Simulation summary

La3Ge2Si in Cmcm, (021) surface; RPBE; nitrogen adsorption energy calculated with the RPBE functional: -1.23 eV